DFT results

When a substitutional oxygen impurity at the selenium site (site 2 of 3) in wurtzite-stannite Cu2CdSiSe4 (1 of 16 replaced) is calculated with r²SCAN+D3(BJ) (remark: doubtful: it includes the strain energy of another functional's geometry), the substitution energy E_sub is -1.40 eV. We ran MS2 on cubic Laves phase YCo2 (Fd-3m) and found that its density of states within about 0.4 eV of the Fermi energy is 0.812 states/eV per atom, its spin polarization P close to the Fermi level is -4.24 % and its largest on-site spin moment is 0.963 Bohr magnetons.